Calculated properties

Formula & Method & Remark & Thermochemical threshold at 0 K [eV] \\
\hline
dissociative (e,2e) reaction of gas-phase MoO$_{2}$F$_{2}$ leading to neutral MoOF$_{2}$ and the O⁺ ion & B2GP-PLYP-D3(BJ)//ωB97X-D3(BJ) & not checked against measurements & 20.27 \\